| Crystal | Symmetry | System | Functional | Remark | Surface energy [J m-2] |
|---|---|---|---|---|---|
| monoclinic Au8Pd2Y(100) surface | C2/m | 7.2 Å film | r2SCAN | - | 1.20 |
| LaAu4AgGa2 | R-3m | (11-20) surface, 6.7 Å film | r²SCAN+D4 | - | 1.03 |
| tetragonal NiRuW2(100) surface | I4/mmm | 5.7 Å film | PBEsol | - | 3.49 |
| hexagonal AuPt(10-10) surface | P63/mmc | 14.5 Å film | LDA | doubtful: it includes the strain energy of another functional's geometry | 1.40 |
| scheelite-type BiLiF4(001) surface | - | 8.4 Å film | LDA | doubtful: it includes the strain energy of another functional's geometry | 0.95 |
| triclinic CuCd2P2O8(001) surface | P-1 | 19.5 Å film | SevenNet-l3i5 (machine-learned potential) | - | 0.33 |
| tetragonal HgAg2I4(101) surface | I-42m | 11.3 Å film | r2SCAN | - | 0.11 |
| tetragonal SnBe2SiP4(100) surface | I-4 | 5.2 Å film | r²SCAN+rVV10 | - | 1.18 |
| SrLaPt2As2 | P-3m1 | (11-20) surface, 4.3 Å film | r²SCAN+SOC | doubtful: it includes the strain energy of another functional's geometry | 0.99 |
| cubic CeN(110) surface | Fm-3m | 5.3 Å film | r2SCAN | - | 2.01 |
| TaV5C6 | C2/m | (010) surface, 13.3 Å film | r2SCAN | - | 3.16 |
| Sr2Cu2ZnO2Se2 | I4/mmm | (100) surface, 8.1 Å film | r2SCAN | - | 0.85 |
| tetragonal VTlK2Se4(001) surface | I-42m | 15.3 Å film | PET-OMat-S (machine-learned potential) | - | 0.13 |
| monoclinic Zn2Cu4Y3(110) surface | C2/m | 15.5 Å film | PBEsol | - | 1.29 |
| AlBN2 | Pc | (010) surface, 5.6 Å film | HISS | doubtful: it includes the strain energy of another functional's geometry | 2.47 |
| tetragonal CuNiYSi2(100) surface | I-4m2 | 5.9 Å film | r2SCAN | - | 1.89 |